First-principles data

clean p(2×2)-reconstructed Ge(100) surface with asymmetric dimers, band of the C-C stretch of CH3 bonded to C (mixed with the N-C stretch of CH2 bonded to C and N; the 3rd highest in wavenumber of 3 such; one mode per cell) at the reacting site after the step Hf(NEtMe)4 → Hf(NEtMe)3* + NEtMe*, 1.3 nm² surface cell by rev-vdW-DF2 (remark: the product may have lower forms) → harmonic normal-mode frequency 857 cm-1
bare (110) facet of InP, band of the C-H stretch of CH3 bonded to N (the lower in wavenumber of 2 such; one mode per cell) at the reacting site after the step SiMe3(NMe2) → SiMe3* + NMe2*, 1.5 nm² surface cell by r2SCAN+rVV10 (remark: the product may have lower forms) → harmonic normal-mode frequency 2900 cm-1, band position with Morse anharmonic correction 2768 cm-1, harmonic vibrational frequency upon H-to-D isotopic substitution 2087 cm-1
bare Ru(0001), band of the antisymmetric C-H stretch of CH3 bonded to Si (2 modes per cell) at the reacting site after the step SiHMe3 → SiMe3* + H*, 1.0 nm² cell by r2SCAN+rVV10 (remark: such values missed their lab check in r2SCAN+rVV10; the product may have lower forms) → intensity-weighted harmonic frequency ΣI_iω_i/ΣI_i 3087 cm-1, band position with Morse anharmonic correction 2959 cm-1, harmonic vibrational frequency upon H-to-D isotopic substitution 2284 cm-1
α-cristobalite SiO2(101) with 4.9 single silanols per nm², band of the O-H stretch of weakly hydrogen-bonded OH bonded to Si (2 modes per cell) at the reacting site after the step Al-O-H* + HfCl4 → Al-O-HfCl3* + HCl (earlier: AlMe3 monomer binds at O-H and loses Me as CH4, then H2O replaces the grafted group's Me with OH, releasing CH4 (twice)), 1.6 nm² cell by DFT-PBEsol (remark: such values missed their lab check in r2SCAN+rVV10; the product may have lower forms) → intensity-weighted harmonic frequency ΣI_iω_i/ΣI_i 3544 cm-1
4H-SiC in P63mc, B on Si's site next to Sc on Si's site, 4H polytype, charge 0, C1 symmetry, local vibrational mode: the 3rd highest of 3, mostly of atoms other than the defect's B, in a phonon gap by PBEsol at r2SCAN's lattice (remark: its lab check passed, but had no case like this) → mode frequency (harmonic) 665 cm-1
hydroxylated α-Al2O3(0001) surface with 15.3 bridging OH groups per nm², band of the O-H stretch of OH bonded to two Al (the lower in wavenumber of 2 such; 2 modes per cell) at the reacting site before the step O-H* + HfBr4 → O-HfBr3* + HBr, 1.4 nm² surface cell by r2SCAN+rVV10 (remark: such values missed their lab check in r2SCAN+rVV10) → intensity-weighted harmonic frequency ΣI_iω_i/ΣI_i 3806 cm-1, band position with Morse anharmonic correction 3619 cm-1, harmonic vibrational frequency upon H-to-D isotopic substitution 2769 cm-1
amorphous InGaZnO4 with 6.9 OH per nm², band of the W-O stretch of O bonded to Ga and W (mixed with the Ga-O stretch of O bonded to Ga and W; one mode per cell) at the reacting site before the step O-WF5* + H2O → O-WF4(OH)* + HF (earlier: WF6 binds at O-H and loses F as HF), 1.2 nm² cell by rev-vdW-DF2 (remark: such values missed their lab check in r2SCAN+rVV10; one small patch, and a learned potential made the glass) → harmonic normal-mode frequency 839 cm-1
pristine Ir(111) slab, band of the bend of IrH bonded to 9 Ir (mixed with the rock of GeH3 bonded to Ir; the higher in wavenumber of 2 such; one mode per cell) at the reacting site after the step GeH4 → GeH3* + H*, 1.0 nm² surface cell by r2SCAN+rVV10 (remark: such values missed their lab check in r2SCAN+rVV10; the product may have lower forms) → harmonic normal-mode frequency 448 cm-1, harmonic vibrational frequency upon H-to-D isotopic substitution 320 cm-1
pristine Mo(110) slab, band of the antisymmetric stretch of H bonded to B and Mo (mixed with the symmetric stretch of H bonded to B and Mo; one mode per cell) at the reacting site after the step BH3 → BH2* + H*, 1.1 nm² surface cell by r2SCAN+rVV10 (remark: such values missed their lab check in r2SCAN+rVV10; the product may have lower forms) → harmonic normal-mode frequency 1077 cm-1, harmonic vibrational frequency upon H-to-D isotopic substitution 796 cm-1
pristine W(110) slab, band of the C-O stretch of O bonded to C and two W (the higher in wavenumber of 2 such; one mode per cell) at the reacting site after the step Mo(CO)6 → Mo(CO)5* + CO*, 1.1 nm² surface cell by rev-vdW-DF2 (remark: such values missed their lab check in r2SCAN+rVV10; the product may have lower forms) → harmonic normal-mode frequency 1355 cm-1
cubic Y2O3, vacancy–Si complex (V_O–Si_Y), charge +3, C1 symmetry, local vibrational mode: the 3rd highest of 4, mainly a stretch of O-Si by PBEsol at r2SCAN's lattice (remark: its lab check passed, but had no case like this) → mode frequency (harmonic) 732 cm-1
GaAs, O–Ga complex (O_As–Ga_As), charge -1, Cs symmetry, local vibrational mode: the highest of 2 found about its light atoms by DFT-r2SCAN → mode frequency (harmonic) 391 cm-1, harmonic vibrational frequency (64-site supercell, single k-point) 391 cm-1, harmonic frequency ω with the defect oxygen atom labeled as ¹⁸O instead of ¹⁶O 371 cm-1
β-Si3N4(0001) with 6.0 NH2 and 6.0 NH per nm², band of the scissor of NH2 bonded to Hf and Si (mixed with the scissor of NH2 bonded to Hf; scissor of NH2 bonded to Si; 2 modes per cell) at the reacting site before the step N-H* + N-Hf(NH2)3* → (N)2Hf(NH2)2* + NH3 (earlier: HfCl4 binds at N-H and loses Cl as HCl, then NH3 replaces the grafted group's Cl with NH2, releasing HCl (three times)), 1.5 nm² cell by rev-vdW-DF2 (remark: such values missed their lab check in r2SCAN+rVV10) → intensity-weighted harmonic frequency ΣI_iω_i/ΣI_i 1530 cm-1
clean Si0.75Ge0.25(001)(2×1), band of the bend of SiH bonded to three Si (2 modes per cell) at the reacting site after the step PH3(g) → PH2* + H* (at the two atoms of one dimer (bare Si and bare Si)), 2.4 nm² surface cell by r2SCAN+rVV10 (remark: the product may have lower forms) → intensity-weighted harmonic frequency ΣI_iω_i/ΣI_i 624 cm-1, harmonic vibrational frequency upon H-to-D isotopic substitution 462 cm-1
wurtzite GaN in P63mc, Mg on Ga's site, charge -1, C3v symmetry, local vibrational mode: the highest of 2, 2-fold degenerate, in a phonon gap by PBEsol at r2SCAN's lattice (remark: its lab check passed, but had no case like this) → mode frequency (harmonic) 362 cm-1
hexagonal La2O3 in P-3m1, vacancy of O next to interstitial H, charge +1, at a 6-fold site of O, D3d symmetry, local vibrational mode: the highest of 2 by RPBE at r2SCAN's lattice (remark: the H fills the vacancy) → harmonic vibrational frequency (70-site supercell, single k-point) 762 cm-1
hydroxylated m-HfO2(-111) with 2.3 terminal and 2.3 bridging OH groups per nm², band of the antisymmetric Ru-C stretch of CH bonded to two C and Ru (one mode per cell) at the reacting site after the step O-H* + Ru(EtCp)(dmpd) → O-Ru(EtCp)* + Hdmpd (dmpd = 2,4-dimethylpentadienyl), 1.3 nm² surface cell by rev-vdW-DF2 (remark: such values missed their lab check in r2SCAN+rVV10; the product may have lower forms) → harmonic normal-mode frequency 463 cm-1
m-ZrO2, Si–Sc complex (Si_Zr–Sc_Zr), charge -1, C1 symmetry, local vibrational mode: the 2nd highest of 3 by PBEsol at r2SCAN's lattice (remark: its lab check passed, but had no case like this) → mode frequency (harmonic) 840 cm-1
GaP, H–vacancy complex (H_i–V_P), charge 0, C2v symmetry, local vibrational mode: the 3rd highest of 3, a bend or wag of H across its bonds to Ga and Ga by DFT-r2SCAN (remark: the cell may be too small; may depend on the cell's size and k-points) → mode frequency (harmonic) 712 cm-1, harmonic frequency with the defect's H replaced by D 510 cm-1
wurtzite ZnO in P63mc, F on O's site next to N on O's site, charge +1, Cs symmetry, local vibrational mode: the only one by HSE06 at r2SCAN's lattice (remark: its lab check passed, but had no case like this) → mode frequency (harmonic) 631 cm-1
Si(100)-(2×1) with the dangling bond of each dimer atom saturated by H, band of the B-H stretch of BH bonded to B and Si (one mode per cell) at the reacting site after the step Si-H* + B2H6 → Si-B2H5* + H2, 1.2 nm² surface cell by rev-vdW-DF2 (remark: the product may have lower forms) → harmonic normal-mode frequency 2550 cm-1
CuAu-I ordered In0.5Ga0.5As in P-4m2, C–C complex (C_As–C_As), In and Ga in alternate (001) planes (the real alloy is mostly random), charge +2, C1 symmetry, local vibrational mode: the 3rd highest of 4 found about its light atoms by PBEsol at r2SCAN's lattice → harmonic vibrational frequency (64-site supercell, single k-point) 300 cm-1
AlN, Si–B complex (Si_Al–B_Al), charge 0, C1 symmetry, local vibrational mode: the 2nd highest of 3, mostly of atoms other than the defect's B and Si, in a phonon gap by HSE06 at r2SCAN's lattice (remark: its lab check passed, but had no case like this) → mode frequency (harmonic) 604 cm-1
bixbyite In2O3 in Ia-3, N on O's site next to Si on In's site, charge +4, C1 symmetry, local vibrational mode: the 3rd highest of 6 found about its light atoms by HSE06 at r2SCAN's lattice (remark: its lab check passed, but had no case like this; the defect has a further local mode, which wasn't calculated) → mode frequency (harmonic) 882 cm-1